DFT results

| Crystal | Symmetry | Case | Method | Remark | γ_surf [J/m^2] | experimental value |
|---|---|---|---|---|---|---|
| rhombohedral Sr2N (strontium nitride) | #166 | (11-20) face, 5.7 Å film | PBEsol | - | 0.69 | - |
| cubic ScN | - | (0 0 1) face, 20.3 Å film | r²SCAN+D3(BJ)-ATM | - | 1.58 | - |
| orthorhombic Na2LiGaAs2 (sodium lithium gallium arsenide) | #64 | (1 1 0) face, 13.9 Å film | PBEsol | doubtful: it includes the strain energy of another functional's geometry | 0.56 | - |
| B19 WIr | #51 | (1 0 0) face, 6.7 Å film | PET-OMAD-S (machine-learned potential) | - | 2.95 | - |
| monoclinic Mg3ZnO4 (magnesium zinc oxide) | #12 | (0 1 0) face, 4.5 Å film | PBE+D3(BJ) | doubtful: it includes the strain energy of another functional's geometry | 2.53 | - |
| monoclinic Ga2AlP2As | #8 | (0 1 0) face, 5.9 Å film | PET-MAD-S 1.6 (machine-learned potential) | - | 0.90 | - |
| AlSb | F-43m | (110) surface, 8.7 Å film | SevenNet-l3i5 (machine-learned potential) | - | 0.48 | - |
| Ni | - | (0 0 1) face, 10.5 Å film | PET-OMat-S (machine-learned potential) | - | 2.44 | Ni (Fm-3m): mean surface energy = 1.86 J/m² (in ultra high vacuum or helium) |
| rhombohedral HfSiC2 | #160 | (11-20) face, 9.9 Å film | PBEsol | doubtful: the cell, or its vacuum, may be too small for this result | 1.54 | - |
| CdSiBi2 | I-42d | (110) surface, 9.2 Å film | PBE | doubtful: it includes the strain energy of another functional's geometry | 0.34 | - |
| tetragonal GeSiO4 | #109 | (1 1 0) face, 6.5 Å film | MACE-MPA-0 (machine-learned potential) | - | 0.94 | - |
| NaBiF4 | R-3m | (11-20) surface, 8.2 Å film | PBEsol | doubtful: it includes the strain energy of another functional's geometry | 0.24 | - |
| NaCl-type NaH | - | (1 1 0) face, 11.9 Å film | LDA | - | 0.60 | - |
| β-Ga2Se3 | - | (0 1 0) face, 11.7 Å film | PET-OMAD-S (machine-learned potential) | - | 0.36 | - |
| khatyrkite (Al2Cu) | - | (1 0 0) face, 6.0 Å film | EAM (force field) | - | 1.28 | - |
| rock-salt HfC | #225 | (0 0 1) face, 9.3 Å film | PBE | - | 1.75 | HfC (phase not stated): mean surface energy = 2.13 J/m² (1723 K, multiphase equilibrium) |
| trigonal GaAl3N3P | #156 | (11-20) face, 6.6 Å film | PBE | - | 0.86 | - |
| trigonal MgIn2HfO6 (magnesium indium hafnium oxide) | #164 | (11-20) face, 3.5 Å film | PET-OMAD-S (machine-learned potential) | - | 0.63 | - |
| hexagonal ZrN (zirconium nitride) | #194 | (10-10) face, 8.2 Å film | PBE | doubtful: it includes the strain energy of another functional's geometry | 2.20 | - |
| trigonal InGaAlP3 (indium gallium aluminum phosphide) | #156 | (11-20) face, 4.0 Å film | PET-OMat-S (machine-learned potential) | - | 0.55 | - |
| w-BN | #186 | (10-10) face, 4.4 Å film | revPBE | doubtful: it includes the strain energy of another functional's geometry | -0.64 | - |
| WC-type NbN | - | (11-20) face, 4.4 Å film | PBE | doubtful: it includes the strain energy of another functional's geometry | 2.91 | - |
| α-As2Te3 | C2/m | (100) surface, 7.0 Å film | PET-MAD-S 1.6 (machine-learned potential) | - | 0.09 | - |
| tetragonal Co2B (cobalt boride) | #140 | (1 0 1) face, 8.1 Å film | revPBE | doubtful: it includes the strain energy of another functional's geometry | 2.49 | - |